DFT results

| formula | system | theory | remark | result |
|---|---|---|---|---|
| non-crystalline SiO2 with 4.1 surface OH groups per square nanometer | reaction O-H* + RuCpEt(CO)2 → O-Ru(C5H5)(CO)2* + C2H6 (RuCpEt(CO)2 = dicarbonyl(cyclopentadienyl)(ethyl)ruthenium) at a full inhibitor layer of acetic acid (bound by AcOH + OH* → C2H3O2* + H2O; 3.4 per nm²), 1.45 nm² supercell | rev-vdW-DF2//r2SCAN+rVV10 | not checked against measurements; a higher saddle may lie on the way; a spectator ligand has slipped on or left its metal; an unconfirmed saddle; one patch of a glass that a learned potential made; the slab has a lower form | ΔE‡ relative to the separated reactants 2.68 eV; activation energy Ea referenced to the adsorbed state 3.33 eV; shift of the transition-state energy by the inhibitor, inhibited less uninhibited surface, each at its best site 2.54 eV |
| non-crystalline HfO2 with 6.7 surface OH groups per square nanometer | tetraisopropoxohafnium adsorbed on a full inhibitor layer of bis(dimethylamino)dimethylsilane (bound by SiMe2(NMe2)2 + H* → SiC4H12N* + C2H7N; 1.7 per nm²), less one molecule per cell,, 1.19 nm² supercell | ωB97M-V//r2SCAN+rVV10 | not checked against measurements; crowded by its periodic images; includes a rearrangement of the surface; one patch of a glass that a learned potential made | molecular ΔE_ads (negative for binding) -1.90 eV |
| bare (110) face of tungsten | reaction MoOF4 → MoOF4* (between the inhibitors) at a full inhibitor layer of butanethiol (bound by BuSH → C4H9S* + ½ H2; 6.1 per nm²), less one molecule per cell,, 1.48 nm² supercell | optB88-vdW//r2SCAN+rVV10 | not checked against measurements; the adsorbed precursor is ionized, so this holds only at about one per cell; the reference layer relaxed to a lower form; the top may be a constrained point on the way into the layer | activation energy Ea referenced to the adsorbed state 0.24 eV |
| clean Ru(0001) vs. a-Si3N4, σ(NH2) = 4.3 nm⁻², σ(NH) = 4.3 nm⁻² | initial uptake of bis(hexafluoroacetylacetonato)copper with no inhibitor, precursor partial pressure 10 Pa | transition-state theory on rev-vdW-DF2//r2SCAN+rVV10 (no better than guessing on published processes) | this method missed its lab check on sticking probabilities; first steps on ideal surfaces, not a film's selectivity; one patch of a glass that a learned potential made; the slab has a lower form; this approach missed its lab check on selectivity; uptake on Ru(0001) may be too high; uptake on Si3N4 may be too low | log10(R_Ru(0001)/R_Si3N4) for uptake at 250 °C 4.8; log10(R_Ru(0001)/R_Si3N4) for uptake at 350 °C 5.0 |
| bare (111) face of copper | Si(NCO)4 adsorbed on a full inhibitor layer of butanethiol (bound by BuSH → C4H9S* + ½ H2; 6.1 per nm²), less one molecule per cell,, 1.48 nm² supercell | r2SCAN+rVV10 | - | nearest-neighbor distance from the molecule's C to inhibitor H 2.63 Å; vertical position of the precursor's Si atom relative to the topmost non-hydrogen atom of the unperturbed layer, positive above 0.7 Å; net Bader charge on the adsorbed molecule -0.04 e |
| a-WO3 surface (4.1 OH nm⁻²) representing the native oxide of tungsten | reaction C5H13O3Si* + H2O → C5H14O3Si + OH* at a full inhibitor layer of trimethoxy(propyl)silane (bound by Si(nPr)(OMe)3 + H* → SiC5H13O2* + CH4O; 2.0 per nm²), cell footprint 1.46 nm², gas pressure set to 10 Pa | transition-state theory on optB88-vdW//r2SCAN+rVV10 | r2SCAN+rVV10 missed its lab check on layers' densities and losses; a higher saddle may lie on the way; one patch of a glass that a learned potential made; with estimated vibrations | base-10 logarithm of the per-site net rate in s⁻¹ at 150 °C, assuming no competing reactions -12.4; base-10 logarithm of the per-site net rate in s⁻¹ at 250 °C, assuming no competing reactions -10.0; base-10 logarithm of the per-site net rate in s⁻¹ at 350 °C, assuming no competing reactions -8.3; base-10 logarithm of the per-site net rate in s⁻¹ at 450 °C, assuming no competing reactions -7.1 |
| bare TiN(100) | reaction Mo(CO)6 → Mo(CO)5* + CO* at a full inhibitor layer of acetylacetone (enol) (bound by Hacac → C5H7O2* + ½ H2; 3.4 per nm²), less one molecule per cell,, 1.78 nm² cell, gas at 10 Pa | transition-state theory on r2SCAN+rVV10 | not checked against measurements; the top may be a constrained point on the way into the layer; with estimated vibrations | activation energy for reaction out of the adsorbed state from the Arrhenius equation at 250 °C 0.15 eV; log10(ν / s⁻¹) of the reaction out of the adsorbed state at 250 °C 10.6; common logarithm of the forward reaction rate coefficient (per second, from the adsorbed state) at 250 °C 9.2; log10 kr (reverse reaction, kr in s⁻¹) at 250 °C 11.7; log₁₀ of the forward reaction rate per surface site (s⁻¹) at 250 °C, back reaction ignored -0.1 |
| bare Ru(0001) | reaction HfCp2Me2 → Hf(C5H5)Me2* + C5H5* (HfCp2Me2 = bis(cyclopentadienyl)dimethylhafnium) at a full inhibitor layer of butanethiol (bound by BuSH → C4H9S* + ½ H2; 5.7 per nm²), 1.57 nm² cell, gas at 10 Pa | transition-state theory on rev-vdW-DF2//r2SCAN+rVV10 | not checked against measurements; a surface atom is drawn up, over an unknown barrier; from a constrained structure, not a true saddle; with estimated vibrations | common logarithm of the forward reaction rate coefficient (per second, from the adsorbed state) at 250 °C -53.1 |
| β-Si3N4(0001) with Cl and NH coverages of 6.0 and 6.0 nm⁻² | tricarbonyl(trimethylenemethane)ruthenium adsorbed, 1.50 nm² supercell | ωB97M-V//r2SCAN+rVV10 | not checked against measurements | molecular ΔE_ads (negative for binding) -0.41 eV |
| non-crystalline Al2O3 with 7.2 surface OH groups per square nanometer | reaction O-H* + InMe3 → O-InMe2* + CH4 (InMe3 = trimethylindium) at a full inhibitor layer of aniline (bound by aniline + OH* → C6H6N* + H2O; 4.5 per nm²), 1.11 nm² supercell | r2SCAN+rVV10 | one patch of a glass that a learned potential made; the slab has a lower form | Bader partial charge on the reacting O atom in the transition-state structure -1.58 e; Bader partial charge on the reacting H atom in the transition-state structure 0.50 e; Bader partial charge on the reacting In atom in the transition-state structure 1.36 e; Bader partial charge on the reacting C atom in the transition-state structure -0.51 e |
| bare (110) face of molybdenum | tris(tert-butoxy)(hydroxy)silane adsorbed on a full inhibitor layer of (dimethylamino)trimethylsilane (bound by SiMe3(NMe2) → SiC5H14N* + ½ H2; 2.0 per nm²), 1.54 nm² supercell | r2SCAN+rVV10 | - | nearest-neighbor distance from the molecule's H to inhibitor C 2.34 Å; vertical position of the precursor's Si atom relative to the topmost non-hydrogen atom of the unperturbed layer, positive above 1.7 Å; net Bader charge on the adsorbed molecule -0.02 e |
| a-MoO3 with 4.1 OH/nm² (Mo native oxide model) | reaction MoCl5 → MoCl4* + Cl* at a full inhibitor layer of bis(dimethylamino)dimethylsilane (bound by SiMe2(NMe2)2 + H* → SiC4H12N* + C2H7N; 2.0 per nm²), less one molecule per cell,, cell footprint 1.46 nm², gas pressure set to 10 Pa | transition-state theory on r2SCAN+rVV10 | not checked against measurements; a surface atom is drawn up, over an unknown barrier; one patch of a glass that a learned potential made; the product can fall back, so it assumes a further step that takes 1 s; the reference layer relaxed to a lower form; the top may be a constrained point on the way into the layer; with estimated vibrations | base-10 logarithm of the per-site net rate in s⁻¹ at 250 °C, assuming no competing reactions -2.7; base-10 logarithm of the per-site net rate in s⁻¹ at 400 °C, assuming no competing reactions -4.8; base-10 logarithm of the per-site net rate in s⁻¹ at 550 °C, assuming no competing reactions -6.4 |